Computed values

compound  space group  theory  remark  mixing enthalpy with respect to Pmc21 LaWN₃ and Pmc21 LaMoN₃ [meV/atom]
La2MoWN6  Pm  LDA  doubtful: the cell and its end members may not have kept one structure  2.216